crystal  symmetry  functional  density ρ [g/cm³]  E_hull (compound itself excluded from the hull) [meV per atom]  cohesive energy (E_coh) [eV per atom]
CaAlSiO4F  C2/c  r2SCAN  3.44  -1  6.26